{"formula": "ScInN2", "sg": "P4/mmm", "xc": "GGA-PBEsol", "remark": "doubtful", "hole effective mass mh* harmonically averaged over directions [m_e]": 0.519}
{"formula": "Be10ZnCdO12", "sg": "P1", "xc": "GGA-PBE", "remark": "doubtful", "hole effective mass mh* harmonically averaged over directions [m_e]": 1.765}
{"formula": "HgSbS3", "sg": "P-1", "xc": "PBE+D3(BJ)", "hole effective mass mh* harmonically averaged over directions [m_e]": 0.530}
{"formula": "HfSnSO3", "sg": "Cm", "xc": "r²SCAN", "hole effective mass mh* harmonically averaged over directions [m_e]": 1.704}